Calculated properties

r2SCAN+rVV10 predicts that the reaction ZnEt* → Zn* + Et* (further dissociation; following ZnEt2 → ZnEt* + Et*; the grafted Zn is bonded to three Ir of the surface) on adsorbate-free Ir(111) (1.02 nm² cell) (remark: not checked against measurements) has a reaction energy of 0.12 eV.

ωB97M-V//r2SCAN+rVV10 predicts that MoF6 adsorbed on an amorphous SiO2 surface with 2.1 –OTMS and 2.1 OH per nm² (coverage 0.69 per nm², intact) (remark: not checked against measurements; distant slab atoms move, so it may depend on the cell's size; one small patch, and a learned potential made the glass; the surface is metastable, as it has a lower form; at best metastable, as a reacted form is lower in r2SCAN+rVV10) has an adsorption energy, defined as E(adsorbate/surface) − E(surface) − E(free adsorbate) of -0.62 eV.

transition-state theory on optB88-vdW//r2SCAN+rVV10 gives the reaction O-H* + HfI4 → O-HfI3* + HI at a full inhibitor layer of trimethoxy(propyl)silane (bound by Si(nPr)(OMe)3 + H* → SiC5H13O2* + CH4O; 2.5 per nm²) on amorphous HfO2 with 6.7×10¹⁴ OH/cm² (1.19 nm² cell, gas at 10 Pa) (remark: not checked against measurements; an unconfirmed saddle; one patch of a glass that a learned potential made; the separated products may be too high; with estimated vibrations) a log10 of the net turnover frequency in s⁻¹ at 150 °C, neglecting competing reactions of -6.8, a log10 of the net turnover frequency in s⁻¹ at 250 °C, neglecting competing reactions of -5.9 and a log10 of the net turnover frequency in s⁻¹ at 350 °C, neglecting competing reactions of -5.2.

LAK on r2SCAN geometries predicts that an O atom (bonded to 2 Ga and 1 Zn at 1.83 to 1.99 Å) (the higher in coupling of 2 such) in a-In–Ga–Zn–O with cation ratio In:Ga:Zn = 1:3:2 (defect-free, quenched sample 4) (remark: such values missed their lab check; a learned potential made the glass) has a NQCC C_Q for ¹⁷O of 4.82 MHz.

harmonic transition-state theory on r2SCAN+rVV10//rev-vdW-DF2 predicts that the splitting of surface-bound CCHCHCHCHC into 2 surface-bound CHCHC fragments on silicon-terminated Mo3Si(110) (remark: the same calculation in rev-vdW-DF2 missed its lab check on barriers) has a log10(kf/s⁻¹) at 200 °C of 1.3, a log10(kf/s⁻¹) at 300 °C of 3.4, a log10(kf/s⁻¹) at 400 °C of 4.8 and a log10 of the reverse rate constant in s⁻¹ at 300 °C, per site at unit coverages of -2.9.

HSE06 ΔSCF on r2SCAN geometries predicts that an O atom (neighbours Ga at 1.87 Å (which has 5 O), Zn at 1.95 Å (4 O), In at 2.18 Å (6 O); 3.51 Å from the defect) at an O vacancy holding one H (charge -1; as H on metal; the missing O was bonded to 1 In, 1 Ga and 1 Zn; nearest metals In at 1.7 Å, Ga at 1.8 Å, Zn at 2.1 Å, Zn at 2.8 Å and Ga at 3.1 Å) in amorphous InGaZnO4 (cooled at 3 K/ps) (remark: not checked against measurements; a learned potential made the glass; metals trap two of the electrons, and in HSE06 such forms are almost never as stable as charge +1; without the cell's charged background, about 0.2 eV higher per unit of positive charge) has an O 1s core-level binding energy shift relative to the O average in the defect-free film of -0.39 eV.

ωB97X-D3(BJ) gives the reactant complex of the gas-phase ligand exchange PtCl2(CO)2 + SiH3N(CH3)2 → Pt(N(CH3)2)Cl(CO)2 + SiH3Cl (singlet) a r(Pt–Cl) of the scissile bond of 2.29 angstrom, a Mayer bond order (MBO) of the Pt–Cl bond cleaved during the reaction of 0.80, a r(Si–N) of the scissile bond of 1.72 angstrom, a Mayer bond order (MBO) of the Si–N bond cleaved during the reaction of 1.06, a Pt–N distance (bond formed in the reaction) of 3.04 angstrom and a Pt-N Mayer bond order (bond formed by the reaction) of 0.00.

rev-vdW-DF2//r2SCAN+rVV10 predicts that bis(ethylcyclopentadienyl)ruthenium adsorbed on a full inhibitor layer of bis(dimethylamino)dimethylsilane (bound by SiMe2(NMe2)2 + H* → SiC4H12N* + C2H7N; 2.0 per nm²) on amorphous TiO2 with 4.1×10¹⁴ OH/cm² (1.46 nm² cell) (remark: not checked against measurements; one patch of a glass that a learned potential made) has a molecular E_ads, negative for exothermic adsorption of -0.70 eV.

one-shot HSE06 on r2SCAN+rVV10 orbitals and geometries predicts that a free-standing (111) film of 2 cation layers cut from polar orthorhombic (Pca21) Hf0.5Zr0.5O2 (polar axis c, Hf and Zr in alternate planes, 1×2 cell, with 1 × (O²⁻ added on the positive face and O²⁻ taken off on the negative face) per 91 Å² cell) (remark: this method missed its lab check; it may have no barrier to the lower form; only metastable; the k-mesh can miss a band edge) has an E_vac − E_VBM(bulk) at the positive polar surface of 8.12 eV and an ionization energy from the bulk VBM at the negative polar surface of 7.70 eV.

optB88-vdW//r2SCAN+rVV10 gives the reaction [C4H9S]* + Hf(NEtMe)4 → NEtMe* + [C4H9S]Hf(NEtMe)3* (Hf(NEtMe)4 = tetrakis(ethylmethylamido)hafnium) at a full inhibitor layer of butanethiol (bound by BuSH → C4H9S* + ½ H2; 6.1 per nm²) on bare copper(111) (1.48 nm² cell) (remark: not checked against measurements; a product has no bond to the surface, and might desorb; a surface atom is drawn up, over an unknown barrier) a reaction energy before product desorption, relative to the separated reactants of 0.95 eV.

LAK on r2SCAN geometries gives a Ga atom (bonded to 4 O; 3.94 Å from the defect) at an O vacancy holding one H (charge +1; as H on metal; the missing O was bonded to 1 In and 2 Ga; nearest metals Ga at 1.8 Å, In at 2.3 Å, Ga at 2.7 Å, In at 3.6 Å and In at 3.6 Å) in a-In–Ga–Zn–O with cation ratio In:Ga:Zn = 4:1:1 (remark: such values missed their lab check; a learned potential made the glass) a ⁷¹Ga quadrupolar coupling constant C_Q of 22.1 MHz.

DFT (r2SCAN) gives Si (elemental silicon) [Fd-3m, No. 227] (under a constant hydrostatic pressure of 8 GPa, in tension along [100], other stresses relaxed, stress and strain counted from the hydrostatic state) (remark: not checked against measurements; approximate; only a few wavevectors were tested) a Cauchy stress at the first lattice instability (elastic type) of 31.7 GPa and a nominal tensile strain at the onset of instability of 20.4 %.

ωB97M-V//ωB97X-D3(BJ) predicts that the gas-phase dissociative ionization e⁻ + BCl2(SMe) → BCl(SMe)⁺ + Cl + 2 e⁻ (remark: not checked against measurements) has a thermochemical threshold at 0 K of 11.89 eV.

LAK on r2SCAN geometries gives an O atom (bonded to 1 Ga and 2 Zn; 2.57 Å from the defect) at interstitial H (charge +1; as a hydroxyl; nearest metals Zn at 2.6 Å, Zn at 2.7 Å, Zn at 2.8 Å, Zn at 3.0 Å and Zn at 3.0 Å) in amorphous gallium zinc oxide with an atomic Ga:Zn ratio of 1:5 (remark: such values missed their lab check; a learned potential made the glass; includes a lasting rearrangement of the glass) a NQCC C_Q for ¹⁷O of 3.84 MHz.

r2SCAN on HSE06 geometries predicts that a missing Al atom in wurtzite aluminium nitride (charge -1, spin 1, about Cs symmetry, nucleus: Al with 4 N at 1.87 to 1.89 Å, 1.87 Å from the atom with the most spin, mean of 2 alike) (remark: the isotropic part lacks core polarization) has an isotropic hyperfine parameter a for ²⁷Al of -14.3 MHz and a ²⁷Al anisotropic hyperfine constant b (A∥ = a + 2b) of 0.44 MHz.

r2SCAN-D4/SMD//B3LYP-D4 predicts that the aqueous SiH3-GeH3 + HF2⁻ reaction (Si–Ge cleavage, SiGe cluster model) (3 further explicit waters, etchant at 1 mol/L, associative path) (remark: this method missed its lab check; no saddle was found, so a constrained structure stands in for it) has a ΔG‡(TS2) with respect to the separated reactants for Si–Ge bond scission at 25 °C of 69.4 kJ mol⁻¹.

DFT (r2SCAN) predicts that WSi2 [I4/mmm] (C11b structure, in uniaxial strain normal to (100), lateral lattice held) has a spacing of the Si-Si neighbours stretched most by the load at 15% strain in tension of 2.798 angstrom.

RPBE//rev-vdW-DF2 gives CH2CNHC adsorbed on Rh(111) (remark: the same calculation in rev-vdW-DF2 missed its lab check) a formation energy relative to CH4(g), NH3(g) and H2(g) of 5.32 eV.

ωB97M-V//ωB97X-D3(BJ) predicts that gaseous Mn(MeCp)(CO)⁻ (anion of: carbonyl(methylcyclopentadienyl)manganese) (remark: spin-contaminated) has a ground-state 2S + 1 value of 4.

rev-vdW-DF2 with spin-orbit coupling predicts that a 5-layer stack of BN in Ab Bc Ca Ab Ca stacking (sites lettered from the bottom, anions in capitals) (remark: not checked against measurements) has a mean on-site electrostatic potential of layer 2 with respect to that of layer 1 (layers labeled from the bottom) of 163.0 mV, a mean on-site electrostatic potential of layer 3 with respect to that of layer 2 (layers labeled from the bottom) of 143.1 mV, a mean on-site electrostatic potential of layer 4 with respect to that of layer 3 (layers labeled from the bottom) of 134.0 mV and a mean on-site electrostatic potential of layer 5 with respect to that of layer 4 (layers labeled from the bottom) of -157.0 mV.

scalar-relativistic Hartree-Fock predicts that a free pair of neutral scandium and selenium atoms (lowest electronic state found, relative to the separate atoms) (remark: not checked against measurements) has a potential energy of interaction with the atoms 2 Å apart of -0.617 eV.

rev-vdW-DF2 gives N(CH3)2* on Ni/Si-terminated NiSi(111) a shortest N–Si bond length between adsorbate and surface of 1.73 angstrom, a longest C–H bond in the adsorbed species of 1.11 angstrom and a longest C–N bond in the adsorbed species of 1.46 angstrom.

PBE0-D3(BJ)//ωB97X-D3(BJ) gives the gas-phase dissociative ionization e⁻ + VO(OH)2 → V(OH)2 + O⁺ + 2 e⁻ (remark: not checked against measurements) a thermochemical threshold at 0 K of 19.56 eV.

r2SCAN+rVV10 gives substitutional Sn on the S site in a freestanding puckered SnS monolayer (remark: the same atoms are lower as another defect; an unsure charge correction; such values missed their lab check) a double donor level (+2/+1) above Ev of 0.31 eV, a double donor level (+2/+1) below Ec of 1.56 eV and a defect level ε(+2/+1) with respect to the vacuum level of -4.64 eV.

transition-state theory on HSE06-D3(BJ)//r2SCAN+rVV10 gives the reaction O-H* + SiMe3(NMe2) → O-SiMe3* + HNMe2 (SiMe3(NMe2) = (dimethylamino)trimethylsilane) on amorphous Ta2O5 with 4.7 OH per nm² (1.27 nm² cell, gas at 10 Pa) (remark: not checked against measurements; one patch of a glass that a learned potential made; the slab has a lower form; with estimated vibrations) an Ea,des of the gaseous product at 250 °C (Arrhenius) of 0.35 eV and a log10 of the desorption rate constant of the gaseous product in s⁻¹ at 250 °C of 11.8.

hybrid DFT (HSE06) predicts that interstitial N in beta-Si3N4 [P63/m] (charge +2, spin 1/2, about Cs symmetry, nucleus: N with 3 Si at 1.67 to 1.73 Å, 3.67 Å from the atom with the most spin) has a ¹⁴N isotropic hyperfine coupling constant of 3.90 MHz, a dipolar hyperfine coupling T of ¹⁴N (A∥ = A_iso + 2T) of 1.35 MHz, a ¹⁴N nuclear quadrupole coupling constant of -2.15 MHz, a nuclear quadrupole coupling asymmetry η of 0.16, a Voronoi atomic spin population ρ of 0.022 electrons and an integrated s spin density inside the atomic PAW sphere of 0.002 electrons.

rev-vdW-DF2 predicts that epitaxial Co strained to the in-plane lattice of Ir(110) (remark: the same calculation in r2SCAN+rVV10 missed its lab check on wetting; two layers have merged into one denser, buckled layer) has a layer-resolved formation energy per atom, ML 3, relative to unstrained bulk metal of -0.12 eV.

RPBE + harmonic transition-state theory gives diffusion of interstitial H in Fe (elemental iron) [Im-3m, No. 229] (ferromagnetic, no tunneling) (remark: this method missed its lab check on activation energies; rough, as the barrier is comparable to kT) a deuterium-to-hydrogen diffusivity ratio at 100 °C of 0.63, a deuterium-to-hydrogen diffusivity ratio at 400 °C of 0.69 and a deuterium-to-hydrogen diffusivity ratio at 800 °C of 0.71.

r2SCAN-D4//ωB97X-D3(BJ) predicts that the gas-phase formation of Cu(C2H5) and Al(C2H5)2Cl from CuCl and Al(C2H5)3 via ligand exchange (remark: not checked against measurements) has a 298 K enthalpy of the transition structure for elementary step 2 of 2 on the singlet PES relative to infinitely separated reactants of -158.5 kJ mol⁻¹.

DFT (r2SCAN) gives an extra Li atom in amorphous SrTiO3 (charge +1, mean over cells) (remark: a learned potential made the glass) a Bader charge of Li in the initial-state minimum before the hop of 0.89 e, a total spin moment at the initial state (IS) of the hop of 0 μB, a distance between Li and the closest neighboring atom in the initial configuration for migration of 1.85 angstrom and a glass strain energy at the initial minimum of the migration path of 1.02 eV.

rev-vdW-DF2 with spin-orbit coupling gives parallel bilayer InSe with AbbA BccB stacking (under a vertical pressure of 8 GPa, sites lettered from the bottom, anions in capitals) (remark: not checked against measurements) a VBM energy at 0.23 of the way from Γ to K, with the vacuum level above the slab set to zero of -5.522 eV, a layer 1 contribution to the VBM (layers counted from the bottom) of 53 %, a layer 2 contribution to the VBM (layers counted from the bottom) of 47 %, a vacuum-aligned CBM at the Gamma point (top-side vacuum reference) of -4.863 eV, a contribution of layer 1 from the bottom to the conduction band minimum of 42 % and a contribution of layer 2 from the bottom to the conduction band minimum of 58 %.

HSE06 (partly with r2SCAN force constants) + T-matrix and Boltzmann transport predicts that Fe at the C position in 3C-carborundum (charge +2, 2 unpaired electrons, Fe relaxed off the site, like an interstitial beside a vacancy, no free-carrier scattering, 1e20 defects/cm³) (remark: the same calculation in r2SCAN missed its lab check on dopants that give free carriers; leaves out scattering by the defect's spin or reorientation; may not be converged in the phonon mesh; from a small supercell, whose images affect the defect strongly) has a lattice thermal conductivity at 300 K with defect scattering from the mass difference only of 286 W/m·K.